DFT results

Mo3Ga2B2 [Immm] by SevenNet-0 (machine-learned potential) (remark: doubtful: the cell and its end members may not have kept one structure) -> energy of mixing from Mo3B4 and Mo3Ga4 in the Immm structure 265.9 meV/atom
Mo3GaB3 (molybdenum gallium boride) [Imm2] by DFT (PBEsol) (remark: doubtful: the cell and its end members may not have kept one structure) -> energy of mixing from Mo3B4 and Mo3Ga4 in the Immm structure 36.43 meV/atom